r2SCAN+D3(BJ) predicts that Cl2Mg2S (R-3m, rhombohedral) has a ΔEf of -2.03 eV/atom.
DFT (r2SCAN) gives Ag2Au3Cu (C2/m, monoclinic) (uniaxial [010] strain of -1.5%) a longest Au bond length in the first coordination shell of 2.988 Å and an average Poisson strain of 0.801 %.
EAM (force field) predicts that Ta8Al (I4/mmm) (+1% biaxial strain in the (001) plane) has a lowest ω_opt(Γ) (< 0 if imaginary) of 67.94 cm-1.
DFT (r2SCAN) gives Ge5N8Zr (R-3m, rhombohedral) a cell length a of 5.947 Å, a c-axis lattice parameter of 14.59 Å, a ρ_calc of 6.315 g/cm³ and a ⟨dNN⟩ of 1.944 Å.